Simulation summary

Q: What does PET-OMAD-S (machine-learned potential) give for BCLaRh (P4/nmm)?
A: The highest zone-centre vibration of the computed cell is 992.4 cm⁻¹.

Q: What does PET-OMat-S+D3(BJ) (machine-learned potential) give for GeSSe (C2/m)?
A: The highest zone-centre vibration of the computed cell is 414.7 cm⁻¹.